compound & space group & case & method & remark & result \\
\hline
Co3Ni2Rh6Be2Al3 & P4/mmm & - & PBEsol & - & B0 225 GPa \\
Nb6TcBi & Pm-3 & - & r²SCAN & - & density ρ 9.85 g/cc; cohesive energy per atom 5.95 eV atom⁻¹; density of states at the Fermi level 0.584 per eV per atom \\
Cr₄KNa₃Te₈ & R3̄m, No. 166 & - & HSE06 & - & calculated direct band gap 1.06 eV \\
Mo₂N₄Ti & Cm, No. 8 & - & r²SCAN & - & net magnetic moment μ 0.00 μ_B/atom \\
O₇RuTeTi & P6₃mc, No. 186 & - & r2SCAN+rVV10 & - & enthalpy of formation -1.52 eV atom⁻¹ \\
C₂In₃ & Pmma, No. 51 & - & r²SCAN & - & density ρ 5.93 g/cc; cohesive energy per atom 4.44 eV atom⁻¹; density of states at the Fermi level 0.28 per eV per atom \\
BaF₁₁FeMn₃ & R3c, No. 161 & - & HSE06 & - & net magnetic moment μ 0.62 μ_B/atom \\
K5Sr4Ta5Tc4O27 & P4/mmm & - & HSE06 & - & calculated direct band gap 1.40 eV \\
NiTiGeO5 & P-1 & - & r2SCAN+U & - & volume 9.9 Å³ per atom \\
NaLiCuOF2 & P1 & - & r²SCAN & - & maximum on-site magnetic moment 0.62 μB; saturation magnetization 0.00 T; energy of the lowest non-ferromagnetic order relative to the ferromagnetic state -45 meV per magnetic atom \\
Ca4AuSb3 & P21/c & - & r²SCAN & - & net magnetic moment μ 0.00 μ_B/atom \\
O₄ScY & P2/c, No. 13 & - & r²SCAN & - & density ρ 4.69 g/cc; energy relative to the most stable decomposition products 52 meV/atom; cohesive energy per atom 6.43 eV atom⁻¹ \\
BBe₅NO₅(112̄0) slab & P3m1, No. 156 & - & r²SCAN & - & surface energy σ 1.67 J m-2 \\
C₂MoTi & R3̄m, No. 166 & - & r²SCAN & - & B0 308 GPa \\
Ag₂As₄SiZn₃ & P1, No. 1 & - & r2SCAN+rVV10 & - & net magnetic moment μ 0.00 μ_B/atom \\
MnRu2Se5 & C2/m & - & r2SCAN+rVV10 & - & enthalpy of formation -0.41 eV atom⁻¹ \\
Ta4Pt5Ge5 & P212121 & - & r²SCAN & - & density ρ 14.66 g/cc; energy relative to the most stable decomposition products 90 meV/atom; cohesive energy per atom 6.10 eV atom⁻¹; density of states at the Fermi level 0.27 per eV per atom \\
CrO₄Ti & Cc, No. 9 & - & HSE06 & - & calculated direct band gap 1.82 eV; density ρ 4.68 g/cc; energy relative to the most stable decomposition products 97 meV/atom \\
Mo₂NaO₄ & C2/c, No. 15 & - & r2SCAN+U & - & volume 13.2 Å³ per atom \\
O₈Ti₅ & P1, No. 1 & - & r2SCAN+U & not an altermagnet & current spin polarization along the optimal direction 0.00 %; maximum altermagnetic spin splitting 0.00 eV; average altermagnetic (AM) splitting of opposite-spin bands 0.000 eV \\
CuGeMnNaO₄ & P2/c, No. 13 & - & r2SCAN+U & - & B0 128 GPa \\
S₂Te & C2, No. 5 & carriers: electrons & full matrix elements in PBEsol, on HSE06's bands & - & electron mobility μe (full matrix elements) 19 cm²/Vs \\
CoAlO3 & R3c & - & r2SCAN+U & - & volume 8.5 Å³ per atom \\
ScCoPdIn & P4/nmm & - & r²SCAN & the magnetic order is undecided & net magnetic moment μ 0.00 μ_B/atom \\